Calculated properties

CdO4Sn3 (Amm2), (001) plane strained biaxially by +1%; rVV10; average volume per atom: 18.6 Å3/atom
CY3Zn (Pm-3m); MACE-MPA-0 (machine-learned potential); average volume per atom: 23.2 Å3/atom